Calculated properties

Ti4VC4 (I4/m, No. 87) by r2SCAN => mass density 4.885 g/cc, average distance from each atom to its closest neighbor 2.039 angstrom, unit-cell edge length a 6.756 angstrom, unit-cell parameter c 4.326 angstrom, average of the 4 shortest interatomic distances from the V site 2.081 angstrom
SrAu2CuGe (Imm2, No. 44) by r2SCAN => mass density 9.801 g/cc, average distance from each atom to its closest neighbor 2.656 angstrom, unit-cell edge length a 4.492 angstrom, lattice constant b 4.566 angstrom, unit-cell parameter c 10.20 angstrom, average of the 4 shortest interatomic distances from the Cu site 2.614 angstrom
Hg4SSe3 (Cm, No. 8) by r2SCAN => mass density 7.756 g/cc, average distance from each atom to its closest neighbor 2.625 angstrom, unit-cell edge length a 16.01 angstrom, lattice constant b 4.328 angstrom, unit-cell parameter c 7.489 angstrom, lattice parameter β (conventional cell) 117.9 degrees
SeS3 (P1, No. 1) by HSE06+D3 => mass density 2.478 g/cc, average distance from each atom to its closest neighbor 2.055 angstrom, mean S NN distance 2.021 angstrom, mean Se NN distance 2.158 angstrom [measured: SeS3 (phase not stated): density = 2.44 g/cm³]
Ag2La2ON3 (Pm) by PBEsol => mass density 7.923 g/cc, average distance from each atom to its closest neighbor 2.269 angstrom, unit-cell edge length a 5.722 angstrom, lattice constant b 3.422 angstrom, unit-cell parameter c 6.225 angstrom, lattice parameter β (conventional cell) 108.5 degrees
Au4Sn2Se3STe2 (P1, No. 1) by PBEsol => mass density 7.993 g/cc, average distance from each atom to its closest neighbor 2.459 angstrom, unit-cell edge length a 6.751 angstrom, lattice constant b 7.121 angstrom, unit-cell parameter c 7.462 angstrom, average of the 4 shortest interatomic distances from the Au site 2.740 angstrom
MnCuSe2 (P-4m2, No. 115) by rVV10 => mass density 5.340 g/cc, average distance from each atom to its closest neighbor 2.487 angstrom, unit-cell edge length a 3.963 angstrom, unit-cell parameter c 5.474 angstrom, average of the 8 shortest interatomic distances from the Cu site 2.645 angstrom
SrNaN (Cmcm, No. 63) by PBEsol => mass density 3.915 g/cc, average distance from each atom to its closest neighbor 2.532 angstrom, unit-cell edge length a 4.940 angstrom, lattice constant b 7.899 angstrom, unit-cell parameter c 5.419 angstrom, average distance from the Na site to the atoms in its nearest-neighbour shell 2.485 angstrom